Computed values

tungsten disulfide (WS2), 2D form, two monolayers stacked with a 180° twist, sulfur above sulfur
functional: PBE+D3(BJ)
VBM depth below vacuum: 5.49 eV